Computed values

DFT (r2SCAN) run on cubic ZnCu2Ti (#225) finished: mean Bader atomic volume of titanium = 10.1 Å^3, mean Bader atomic volume of copper = 14.4 Å^3, mean Bader atomic volume of zinc = 13.3 Å^3
DFT (r2SCAN) run on Pd12Pt6Sn (R-3) finished: N(E_F) = 1.40 per eV per atom